DFT results

According to r2SCAN meta-GGA, Pt_{Ti} in tetragonal strontium titanate [I4/mcm] (spin state with total moment 0 μB for defect charge 0 and 1 μB for defect charge -1) (remark: one charge would lose its carrier to a band; depends on the cell's size; may include a distortion of the host itself) has a configuration coordinate displacement ΔQ for the 0/-1 transition of 5.81 amu^½ Å and a largest single-atom relaxation between charge states 0 and -1 of 0.33 Å. According to PBEsol on r²SCAN+rVV10 geometries, a shorted capacitor of polar (Pca21) Hf0.5Zr0.5O2 (001) between Nb-ended NbN(111) electrodes (8 cation planes thick, ordered alloy, rock-salt NbN strained to fit the film, abrupt single-domain model, polarization counted from cubic fluorite, polarized from bottom to top, with one O moved from the film's outermost layer into the electrode at the bottom interface, one per 79 Å², neutral cell) (remark: the same calculation in r2SCAN+rVV10 missed its lab check; an electrode reconstructed; the defect may be spread over several sites) has an energy to transfer that O atom into the electrode of 0.58 eV. According to r²SCAN+rVV10, an F atom (in F5W; bonded to W; F-W 1.86 Å; one of 4 alike) of the adsorbed product of the step WF6 → WF5* + F* on clean Pt(111) surface (surface concentration Γ = 0.94 nm⁻²) (remark: the program warned about the relaxation's electronic state; the product may have lower forms) has a vertical offset Δz from the highest non-H atom of the pre-adsorption surface of 2.8 Å. According to transition-state theory on r²SCAN+rVV10 with PBEsol's prefactor, a lone Hf ad-atom on Pd(111) (remark: this method missed its lab check on barriers; the slab's magnetism may be an artefact; only a scale, as the barrier is under 3 kT) has a single-path hopping rate in the most favourable direction at 250 °C of 2.2e+11 s⁻¹ and a single-path hopping rate in the most favourable direction at 400 °C of 3.6e+11 s⁻¹. According to harmonic transition-state theory on rev-vdW-DF2, the reaction Al(C2H5)3* → Al(C2H5)2* + C2H5* on Al-terminated Al3Ta(110) precovered with 17.9 Ta per nm² (1.4 nm² cell) (remark: this method missed its lab check on clean surfaces' barriers; an adsorbed state may be short-lived; it may split as it lands; no saddle, as the path falls straight to the products; may be too fast, as any rise to the separated fragments isn't counted) has a log10 of the rate constant of the forward reaction in s⁻¹ at 200 °C of 13.0, a log10 of the rate constant of the forward reaction in s⁻¹ at 300 °C of 13.1 and a log10 of the rate constant of the forward reaction in s⁻¹ at 400 °C of 13.1. According to HSE06 hybrid DFT, the (W_{Hf} + H_{i}) complex in monoclinic hafnium oxide (spin state with total moment 1 μB for defect charge 0 and 2 μB for defect charge -1) (remark: such energies were too low in their lab check) has a vertical defect-to-conduction-band transition energy, initial charge -1 of 2.39 eV. At the PBEsol on r²SCAN geometries level, vacancy-mediated migration of Os in molybdenum mononitride (MoN) [Pnma] (Mo-site substitution plus Mo vacancy, b < c < a cell convention) (remark: the same calculation in r2SCAN missed its lab check; the perfect host can distort, which makes this less sure) shows an activation energy of diffusion at a fixed vacancy concentration of 2.93 eV. At the r²SCAN ΔSCF on r²SCAN+rVV10 geometries level, an N atom (in C9H17N2Zr; bonded to 2 C and Zr, and to In of the surface) of the adsorbed product of the step O-H* + ZrCp(NMe2)3 → O-Zr(C5H5)(NMe2)2* + HNMe2 on OH-terminated bixbyite In2O3(111) with a bridging OH density of 3.4 nm⁻² (surface concentration Γ = 0.56 nm⁻²) (remark: its lab check passed, but had no case like this; the product may have lower forms) shows a N 1s binding energy (referenced to the vacuum level of the adsorbate-free surface, calibrated to one measured line) of 402.73 eV. At the RPBE + harmonic transition-state theory on rescaled rev-vdW-DF2 geometries and vibrations level, inward diffusion of O at the Si-terminated TaSi2(10-12) surface (the most weakly bound atom of an adsorbed layer of 9.8 O atoms/nm² (10 per cell), with the others left on the surface, from its most stable site up to 2.15 Å deep to that 2.15 to 4.3 Å deep) (remark: not checked against measurements; the saddle leads to a state with a displaced host atom) shows a decadic logarithm of the 200 °C rate coefficient in s⁻¹ of -26.9, a decadic logarithm of the 300 °C rate coefficient in s⁻¹ of -20.0 and a decadic logarithm of the 400 °C rate coefficient in s⁻¹ of -15.1. According to DD-r²SCAN, As on Si's site next to Ga on Si's site in alpha-quartz SiO2 [P3221] (in its lowest form at each charge) (remark: not checked against measurements) has a V_rel (q = 0) of 5.2 Å³, a strain derivative of the formation energy in charge state 0 under tensile biaxial strain in the (001) plane of -17 meV/%, a rate of change of the formation energy with uniaxial-stress tensile strain along [100], q = 0, lowest value over orientations of -22 meV/% and a highest slope of formation energy vs. tensile strain among defect orientations, uniaxial stress along [100], charge 0 of 15 meV/%. At the r²SCAN+rVV10//rev-vdW-DF2 level, breakdown of Mo(CH2CHCH2)(CO)2 already adsorbed on molybdenum (111) into Mo(CH2CHCH2)(CO)* and CO* (remark: the same calculation in rev-vdW-DF2 missed its lab check; the top lies below the separated reactants or products) shows an intrinsic activation energy of the surface step, from the adsorbed reactant of 0.08 eV. According to PBEsol on HSE06 geometries, the (Cd_{Ga} + Zn_{Ga}) complex in gallium nitride (GaN) (charge 0, spin 1, about C1 symmetry, nucleus: Ga with 4 N at 1.93 to 1.95 Å, 1.93 Å from the atom with the most spin, mean of 2 alike) has a Voronoi spin population of the atom of 0.002 electrons.